Task: estimate the r²SCAN+U result for Mg6MnCrO8 [P4/mmm].
Answer: orbital-resolved DOS at EF for Mn 3d (eV⁻¹ per Mn atom) 0.003, orbital-resolved DOS at EF for Cr 3d (eV⁻¹ per Cr atom) 0.48 and orbital-resolved DOS at EF for O 2p (eV⁻¹ per O atom) 0.016

Q: What does r2SCAN give for Ca1 Ge2 Ir1 Mn1 [I-4m2]?
A: The volume scaling exponent of the magnetic moment is 0.64 and the bulk modulus is 102 GPa.

Q: What does r2SCAN give for Ag6 F12 Th1 [R-3]?
A: The unsigned on-site spin magnetic moment (Ag, w/ SOC) is 0.21 μ_B and the net spin magnetisation including spin-orbit coupling is 1.94 μB per formula unit.

Task: estimate the r²SCAN+rVV10 shifted to the HSE06 gap result for Cs3LiCe2Se6 [C2/m].
Answer: index of refraction at 589 nm for light polarized perpendicular to the ab-plane 2.60, real part of the refractive index for E ∥ a at 589 nm 3.15 and n (E ∥ b, λ = 589 nm) 3.18

Task: estimate the r2SCAN result for Cu10 Zn1 [C2/m].
Answer: atomic volume 11.6 Å³/atom

Task: estimate the r²SCAN+U result for O8 P2 Rb2 V1 [Pnma].
Answer: principal EFG component Vzz at the V site 8.13 ×10²¹ V/m², ηQ(V) 0.02, absolute value of eQV_zz/h at the vanadium nucleus 10.2 MHz, highest nuclear quadrupole resonance frequency of vanadium 2.19 MHz, principal EFG component Vzz at the P site 5.89 ×10²¹ V/m² and ηQ(P) 0.74

Q: What does r²SCAN+U give for Mo1 Na2 O6 U1 [P2_1/c]?
A: The average Na Bader charge is 0.89 e, the average U Bader charge is 2.99 e, the average Mo Bader charge is 2.43 e and the average O Bader charge is -1.20 e.

Q: What does r2SCAN give for Al1 Au4 In2 Sr1 [R-3m]?
A: The intensity reflection coefficient at 450 nm is 73 %, the intensity reflection coefficient at 550 nm is 68 %, the intensity reflection coefficient at 633 nm is 69 % and the intensity reflection coefficient at 650 nm is 69 %.